According to rev-vdW-DF2 on r²SCAN+rVV10 geometries, the reaction Zn-O + H2O → Zn-OH + H-O of one molecule with one Zn-O bond in glassy InGaZnO4 (at one representative 1.89 Å Zn–O bond, attacked Zn coordinated by 4 O, leaving O by 2 Ga and 1 Zn at 114° and 128° to that bond) (remark: barely checked against measurements; a learned potential made the glass; other bonds change too; probably about 0.2 eV too low, to judge by coupled cluster on molecules; the search is unsure in glasses with a metal; includes the molecule's move from another atom, where it may react more easily; the attacked bond doesn't fully break) has an E_act with respect to the molecule's most favorable state next to the bond of 1.14 eV.

At the TASK level, H_i near the a-HfO2/a-SiO2 interface (4.0 Å deep in the amorphous SiO2 measured from interface #2, number of bonds: 1 to O for charge +1 e, 1 to Si for charge -1 e) (remark: one site in one model; a metastable level in HSE06; includes a wider rearrangement of the stack; its depth differs with its charge; the same calculation in HSE06 missed its lab check) shows a Fermi level above the amorphous HfO2 VBM at which charge states 0 and -1 have equal formation energy of 2.39 eV.

According to r²SCAN-D4//ωB97X-D3(BJ), the polar dissociation of an isolated AlCl(AsH3) molecule to Al(AsH3)⁺ and Cl⁻ by electron impact (remark: not checked against measurements) has a thermochemical threshold Eth(0 K) of 7.00 eV.

At the HSE06 on r²SCAN geometries level, an H atom (of a hydroxyl; nearest O at 1.019 and 1.59 Å; its O has Ga at 1.83 Å (which has 4 O), Ga at 1.93 Å (5 O)) at interstitial H (charge -1; as a hydroxyl; nearest metals Ga at 2.2 Å, Ga at 2.7 Å, Ga at 3.0 Å, Ga at 3.2 Å and Ga at 3.3 Å) in non-crystalline Ga2O3 (remark: such values missed their lab check, which had only other elements; a learned potential made the glass; metals trap two of the electrons, and in HSE06 such forms are almost never as stable as charge +1; includes a lasting rearrangement of the glass) shows a ²H quadrupole coupling constant C_Q of 0.165 MHz and an EFG asymmetry parameter η of 0.10.

According to LAK on r²SCAN geometries, an O atom (bonded to 2 In and 1 Ga; 3.14 Å from the defect) at an O vacancy (charge +2; the missing O was bonded to 1 In and 2 Ga; nearest metals In at 1.9 Å, Ga at 2.0 Å, Ga at 2.1 Å, In at 3.3 Å and In at 3.4 Å) in amorphous In-Ga-O with In:Ga = 1:2 (remark: such values missed their lab check; a learned potential made the glass; includes a lasting rearrangement of the glass) has a nuclear quadrupole coupling constant C_Q of ¹⁷O of 2.43 MHz.

At the LAK on r²SCAN geometries level, a Ga atom (neighbours O at 1.81, 1.86, 1.87 and 1.89 Å; nearest metal Ga at 3.09 Å; 5.15 Å from the defect) at an O vacancy holding one H (charge 0; as H on metal; the missing O was bonded to 2 Ga and 1 Zn; nearest metals Ga at 1.6 Å, Ga at 1.8 Å, Zn at 2.2 Å, Ga at 2.9 Å and Ga at 3.1 Å) in amorphous Ga-Zn-O with Ga:Zn = 5:1 (remark: not checked against measurements; a learned potential made the glass; it may ionize in a larger cell; the isotropic part lacks core polarization; this form is never the stable one in HSE06) shows a Ga-69 isotropic HFCC of 152 MHz, a smallest-magnitude principal value of the ⁶⁹Ga hyperfine tensor of 149 MHz, an intermediate-magnitude principal value of the ⁶⁹Ga hyperfine tensor of 150 MHz and a ⁶⁹Ga hyperfine coupling Azz (largest-magnitude principal value) of 157 MHz.

At the ωB97M-V/SMD//B3LYP-D4 with no outer waters level, the aqueous conversion of [Sr(NH2OH)(H2O)7]²⁺ (dodecahedral, singlet, ligand bound by 1 amine N, protonated at O on N) to [Sr(NH2OH)(H2O)7]²⁺ (dodecahedral, singlet, ligand bound by 1 O on NH, protonated at coordinated O on N) (ligand, in any protonation state: hydroxylamine) (remark: not checked against measurements) shows a standard-state Gibbs free energy change (25 °C) of 8.8 kJ mol⁻¹.

At the HSE06 on r²SCAN geometries level, a Ga atom (bonded to 4 O; 2.41 Å from the defect) at interstitial H (charge +1; as a hydroxyl; nearest metals Ga at 2.4 Å, In at 2.6 Å, In at 2.9 Å, In at 2.9 Å and In at 3.1 Å) in a-InGaZnO (In:Ga:Zn = 3:2:1) (remark: such values missed their lab check; a learned potential made the glass; includes a lasting rearrangement of the glass) shows a nuclear quadrupole coupling constant C_Q of ⁷¹Ga of 20.9 MHz.

At the DFT-LDA level, HfO2, tetragonal, S.G. P42/nmc, cation sites 12.5% Lu and 12.5% Ta (σ = 0, single SQS configuration, Hf24Lu4Ta4O64) (remark: the same calculation in r2SCAN+rVV10 missed its lab check) shows an E − E_Pca2_1 of 34.4 meV per formula unit.

According to rev-vdW-DF2, cyclo[CH(SiCl2)CHCHCHCH](ads) on Mo3Si(110), Si-terminated (remark: this method missed its lab check) has a formation energy relative to HCl(g), SiH4(g), CH4(g) and H2(g) of 2.13 eV.

At the PBEsol + dilute-defect thermodynamics with r²SCAN vibrations level, an Al_i center in Zr3Al (Pm-3m, no. 221) (non-split, open-site interstitial, lowest E_f of those found) (remark: not checked against measurements) shows a log10 of the equilibrium defect concentration per lattice site at 400 °C in the stoichiometric crystal of -26.4, a log10 ceq (per lattice site) at 400 °C, Al-rich by 0.2 at.% of -24.1 and a log10 ceq (per lattice site) at 400 °C, Zr-rich by 0.2 at.% of -28.7.

At the harmonic transition-state theory on RPBE//rev-vdW-DF2 level, the reaction CH3CH(CH3)OH* → CH3CH(CH3)O* + H* on Ir(111) precovered with 11.6 F per nm² (1.03 nm² cell) (remark: any barrier to entering the layer is left out; may be too fast, as any rise to the separated fragments isn't counted) shows a log10 of the reactive sticking coefficient at 300 °C, neglecting site blocking by the layer of -9.7.

According to GGA-PBEsol, TiSi2 (Strukturbericht C54), (101) twin boundary, Cl on Si site (one solute atom per 0.80 nm², Miller indices for the setting with short a, intermediate b and long c) (remark: not checked against measurements) has a minimum segregation energy over all sites, relative to a substitutional site in bulk TiSi2 (negative if bound) of 0.07 eV.

At the ωB97M-V//ωB97X-D3(BJ) level, the gas-phase dissociation CH3CF2 → CH2=CF2 + H (parent molecule: 1,1-difluoroethyl radical) (remark: not checked against measurements) shows a bond dissociation energy at 0 K of 1.65 eV.

According to HSE, Au on Zr's site in HfZrO4 (P21) (an ordered alloy) has a closest gold–oxygen distance, charge state -2 of 2.07 angstrom, a distance of the Au atom from the lattice site, charge -2 of 0.27 angstrom, a closest gold–oxygen distance, charge state -3 of 2.07 angstrom and a distance of the Au atom from the lattice site, charge -3 of 1.05 angstrom.

In experiments on Al2O3 (sapphire, R-3c), the defect level above the valence band is 0.7 eV (single crystal, for Mg, 220 to 300 K, acceptor, thermal energy to free trapped hole, compensated crystals after UV excitation, thermal recombination kinetics). According to HSE, Mg on Al's site in α-Al2O3 (R-3c) (remark: a lower state may be missing; the host's gap may be too narrow; not checked against measurements) has a (0/1−) CTL above the VBM of 0.70 eV and a (0/1−) CTL below the CBM of 7.41 eV.

According to r²SCAN, interstitial oxygen in amorphous indium gallium zinc oxide (In:Ga:Zn = 1:1:2) (charge 0, as a peroxide ion, with O bonded to Ga at 2.14 Å, Zn at 2.16 Å, In at 2.22 Å, and O bonded to Ga at 1.91 Å, Zn at 2.10 Å, Zn at 2.11 Å) (remark: a learned potential made the glass) has a d(O–O) of 1.518 angstrom, a highest defect-mode frequency in the harmonic, fixed-host approximation of 816 cm^-1 and an avg. Bader charge per atom of that O of -0.72 e.

At the GGA-PBEsol level, an isolated P adatom on Cu(100) (remark: not checked against measurements) shows an adsorption energy relative to the free atom (negative = bound) of -5.029 eV.

According to PBEsol + transition-state theory with r²SCAN vibrations, RuAl (Pm-3m, no. 221) (0.2 at.% Ru-rich) (remark: the same calculation in r2SCAN missed its lab check on diffusion in compounds; uses lower magnetic states in which it wasn't relaxed; a lower path may exist) has a local Arrhenius slope −kB ∂ln D/∂(1/T) at 300 °C for net-transport, non-tracer D of whole formula units of 4.03 eV, a common logarithm of the net-transport formula-unit diffusivity (not a tracer diffusivity) in cm²/s at 100 °C of -59.3, a common logarithm of the net-transport formula-unit diffusivity (not a tracer diffusivity) in cm²/s at 300 °C of -40.1 and a common logarithm of the net-transport formula-unit diffusivity (not a tracer diffusivity) in cm²/s at 400 °C of -34.8.

At the scalar-relativistic PBE0 level, an isolated neutral Mg–Pt atom pair (lowest-lying state found, measured from the free-atom dissociation limit) (remark: not checked against measurements; lacks spin-orbit coupling, which matters here) shows a pair interaction energy at an interatomic distance of 0.9 Å of 172.8 eV, a pair interaction energy at an interatomic distance of 1 Å of 109.5 eV, a pair interaction energy at an interatomic distance of 1.1 Å of 69.70 eV, a pair interaction energy at an interatomic distance of 1.2 Å of 44.11 eV, a pair interaction energy at an interatomic distance of 1.3 Å of 27.83 eV and a pair interaction energy at an interatomic distance of 1.4 Å of 17.27 eV.

At the HSE06 ΔSCF on r²SCAN+rVV10 geometries level, an O atom (in C7H5CoO2; bonded to C) of reacted CoCp(CO)2 (inserted into a surface Si-Si bond) on Si(100)-(2×1), with one F on each dimer atom (coverage 0.85 per nm²) (remark: its lab check passed, but had no case like this; other products may be lower) shows an O 1s binding energy (referenced to the vacuum level of the adsorbate-free surface, calibrated to one measured line) of 538.85 eV.

At the r²SCAN level, an O atom (bonded to 1 In and 3 Zn; 2.93 Å from the defect) at an O vacancy (charge 0; the missing O was bonded to 2 In and 2 Zn; nearest metals In at 1.8 Å, In at 2.2 Å, Zn at 2.4 Å, Zn at 3.0 Å and Zn at 3.4 Å) in a-InGaZnO (In:Ga:Zn = 1:1:4) (remark: such values missed their lab check; a learned potential made the glass; it may ionize in a larger cell) shows a nuclear quadrupole coupling constant C_Q of ¹⁷O of 2.11 MHz and an EFG asymmetry parameter η of 0.25.

At the PBEsol + non-self-consistent spin-orbit coupling on rescaled r²SCAN geometries level, an isolated [100] nanowire with a diameter of 1.32 nm, made of Ta (Im-3m, no. 229) (25 atoms per unit cell, T = 300 K, transport along the wire axis) (remark: not checked against measurements; functionals differ widely on its moments) shows a G_ball of 24.2 G₀, a conductance per unit cross-section in the ballistic limit of 1.39 ×10¹⁵ S/m², a per-area ballistic conductance ratio (G/A)/(G/A)_bulk of 0.747 and a CRTA conductivity divided by the bulk value at identical τ of 0.483.

At the HSE level, the N_O–Vac_Y center in cubic Y2O3 (Ia-3, no. 206) (ground-state configuration in each charge state) (remark: the supercell may bias an open shell's anisotropy; not checked against measurements) shows a minimum dE_f/dε over defect orientations for biaxial tensile strain in the (001) plane, q = +1, EF at the VBM of -39 meV/%, a maximum dE_f/dε over defect orientations for biaxial tensile strain in the (001) plane, q = +1, EF at the VBM of 60 meV/%, a dE_f/dε for uniaxial stress ∥ [110] (ε > 0 in tension, q = +1, EF = E_VBM, min. over orientations) of -23 meV/% and a formation energy change per unit tensile strain under [110] uniaxial stress, highest value over orientations, q = +1, EF at the valence band maximum of 71 meV/%.